Calculated properties

Cu₂RuSc₈ in #12 / HSE / calculated band gap 0.00 eV
In₃NP₂ in #44, (100) face, 7.9 Å film / MS-PBEl / EA 4.07 eV
NaHClBr in Cm, (010) surface, 4.4 Å film / HSE / ionization potential 7.89 eV
Mn3C2 in R-3c / PET-OMat-S (machine-learned potential) / Voigt–Reuss–Hill shear modulus 90.74 GPa / VRH-averaged elastic modulus E 235.3 GPa / elastic stiffness constant C11 286.3 GPa / elastic stiffness constant C12 115.1 GPa / elastic stiffness constant C13 155.0 GPa / elastic stiffness constant C33 324.0 GPa
TaW4Mo4, (100) film, about 10 Å thick (on the ordered crystal's own axes), with Cr for the outermost Mo / GGA-PBEsol / magnetization M 0.57 μB per atom
Rh₅Cr in #189, (101̄0) face, 8.0 Å film / r²SCAN / work function 4.44 eV
GaAl4P4As in Cm / GGA-PBEsol / heat of formation -0.51 eV atom⁻¹
Ba4SbTe2Cl in I4/mmm, F substituting for Cl, 1 in 5 / r²SCAN (remark: doubtful: the result may have an error that comes from the set-up or the analysis) / mean distance between the dopant and its 6 nearest neighbours 3.396 Å
Co₂Sc₇Se₂ in #44, (010) face, 20.7 Å film / optPBE-vdW / work function 3.92 eV
Si₈C₅Ge₃ in #8, substitutional As impurity at the Ge site (As_Ge) (site 1 of 3), 1 in 6 / rev-vdW-DF2 / average DOS within approximately ±0.4 eV of the Fermi level 0.140 states/eV per atom
Ga₂Zn₂Y in #129 / SevenNet-0 (machine-learned potential) / heat of formation -0.45 eV atom⁻¹
Sr₈N₄O in #216, (001) face, 5.4 Å film / r²SCAN / ⟨dNN⟩ 2.475 Å / slab thickness between the outermost nuclei 2.705 Å / minimum interatomic distance 2.443 Å
HgCd₄Mg₂Se₇ in #160, substitutional As impurity at the Se site (As_Se) (site 3 of 7), 1 in 28 / r²SCAN / a-axis lattice constant 4.297 Å / c-axis length 73.97 Å / mean distance between the dopant and its 4 nearest neighbours 2.574 Å / ΔV/V (per-atom volumes) -0.223 %
Cu₃VZr₂ in #166 / PET-OMat-S (machine-learned potential) / Voigt–Reuss–Hill shear modulus 29.34 GPa / VRH-averaged elastic modulus E 81.38 GPa / elastic stiffness constant C11 161.9 GPa / elastic stiffness constant C12 101.5 GPa / elastic stiffness constant C13 87.53 GPa / elastic stiffness constant C33 206.3 GPa
D024 TiPd3 in P63/mmc, Bi substituting for Ti (site 2 of 2), 1 in 12 / r²SCAN (remark: doubtful: the average over energy may be far from the value at the Fermi level itself, and can even change the other way) / average DOS within approximately ±0.4 eV of the Fermi level 0.415 states/eV per atom
AlPt₅ in #189, (101̄0) face, 8.3 Å film / r²SCAN / average DOS within approximately ±0.2 eV of the Fermi level 1.086 states/eV per atom
Ba3Ag4Sn2 in C2/m, (010) surface, 9.6 Å film / GGA-PBEsol / ⟨dNN⟩ 2.941 Å / slab thickness between the outermost nuclei 7.528 Å / minimum interatomic distance 2.706 Å
Zn₃PtY₂ in #25, substitutional Cd impurity at the Zn site (Cd_Zn) (next to 2 Pt and 1 Zn), 1 in 24 / GGA-PBEsol / ΔE_sub 0.51 eV
Li2PtH6 in Fm-3m, In substituting for Pt, 1 in 8 / r²SCAN / ΔE_sub 6.24 eV
Sn3Ge2Si3 in P3m1, neutral Si vacancy (site 2 of 3), 32-atom cell, from the pure elements / vdW-DF3-opt1 (remark: doubtful: it includes the strain energy of another functional's geometry) / formation energy E_f 0.94 eV
Ta3W3Mo in Cm, neutral Ta vacancy (site 1 of 3), 28-atom cell, from the pure elements / BEEF-vdW (remark: doubtful: it includes the strain energy of another functional's geometry) / formation energy E_f 3.54 eV
PtNi₅Co₄ in #38 / GGA-PBEsol (remark: doubtful: it relaxed to a cell whose proportions differ from the given one's by over 8%) / heat of formation -0.02 eV atom⁻¹
Ca2PtAuN in P4/mmm, neutral Pt-on-Au antisite, 30-atom cell / SCAN+rVV10 / average DOS within approximately ±0.4 eV of the Fermi level 0.390 states/eV per atom
KCaBrI2 in P21/m / r2SCAN+D3(BJ) / effective mass of electrons 0.79 m₀